Crystal  Symmetry  System  Functional  Result
HfZrNiP  P21/m  (001) surface  learned potential, on a structure that it relaxed and DFT didn't  MLIP adsorption energy of CO at the MLIP-relaxed geometry, without DFT relaxation -1.90 eV
CuNaPt  Imma, #74  (101) surface, slab: large  learned potential, on a structure that it relaxed and DFT didn't  MLIP adsorption energy of CO at the MLIP-relaxed geometry, without DFT relaxation -1.70 eV
GeInNi2  P21/m, #11  (001) surface  learned potential, on a structure that it relaxed and DFT didn't  MLIP adsorption energy of CO at the MLIP-relaxed geometry, without DFT relaxation -0.64 eV
AuDyGe  P63mc, #186  (0001) surface  learned potential, on a structure that it relaxed and DFT didn't  MLIP adsorption energy of CO at the MLIP-relaxed geometry, without DFT relaxation -2.68 eV
Al2Pt5Zn  Cmmm, #65  (221) surface  learned potential, on a structure that it relaxed and DFT didn't  MLIP adsorption energy of CO at the MLIP-relaxed geometry, without DFT relaxation -1.54 eV
TaRu3  Pm-3m  (111) surface  learned potential, on a structure that it relaxed and DFT didn't  MLIP adsorption energy of CO at the MLIP-relaxed geometry, without DFT relaxation -1.76 eV
Zr10In3Sb3  P-62m  (0001) surface  learned potential, on a structure that it relaxed and DFT didn't  MLIP adsorption energy of CO at the MLIP-relaxed geometry, without DFT relaxation -2.64 eV
B2Ir2Nd  Fddd, #70  (111) surface  learned potential, on a structure that it relaxed and DFT didn't  MLIP adsorption energy of CO at the MLIP-relaxed geometry, without DFT relaxation -1.60 eV
V4CrRu  Cmmm  (010) surface  learned potential, on a structure that it relaxed and DFT didn't  MLIP adsorption energy of CO at the MLIP-relaxed geometry, without DFT relaxation -3.48 eV
antifluorite AsRh2  -  (110) surface  learned potential, on a structure that it relaxed and DFT didn't  MLIP adsorption energy of CO at the MLIP-relaxed geometry, without DFT relaxation -1.62 eV
Bi4CaTi3  Fmmm, #69  (001) surface, slab: large  learned potential, on a structure that it relaxed and DFT didn't  MLIP adsorption energy of CO at the MLIP-relaxed geometry, without DFT relaxation -0.423 eV
Hf3Cu4Ge2  P-62m  (10-10) surface  learned potential, on a structure that it relaxed and DFT didn't  MLIP adsorption energy of CO at the MLIP-relaxed geometry, without DFT relaxation -2.04 eV
HfTi2N2  Immm  (011) surface  learned potential, on a structure that it relaxed and DFT didn't  MLIP adsorption energy of CO at the MLIP-relaxed geometry, without DFT relaxation -2.26 eV
FePd6Ta  P4/mmm, #123  (201) surface, slab: large  learned potential, on a structure that it relaxed and DFT didn't  MLIP adsorption energy of CO at the MLIP-relaxed geometry, without DFT relaxation -1.36 eV
Ge4In2Ir4Sr  I-42m, #121  (101) surface  learned potential, on a structure that it relaxed and DFT didn't  MLIP adsorption energy of CO at the MLIP-relaxed geometry, without DFT relaxation -2.98 eV
Ni25Si9  P-3, #147  (10-10) surface  learned potential, on a structure that it relaxed and DFT didn't  MLIP adsorption energy of CO at the MLIP-relaxed geometry, without DFT relaxation -1.64 eV; MLIP adsorption energy of OCH3 at the MLIP-relaxed geometry, without DFT relaxation -0.89 eV; adsorption energy of CO relative to that of OCH3 from a machine-learned interatomic potential (geometry optimized with the potential, not with DFT) -0.75 eV